{"compound": "SnSiGe2O8", "space_group": "C2/c", "method": "DFT (r2SCAN)", "reciprocal of the direction-averaged inverse hole effective mass [m_0]": 1.351, "energy per atom referenced to the P-1 atomic arrangement [meV atom⁻¹]": 0.071}
{"compound": "vacancy-ordered double perovskite Cs2SnCl6", "method": "r2SCAN+SOC", "remark": "doubtful", "reciprocal of the direction-averaged inverse hole effective mass [m_0]": 1.954}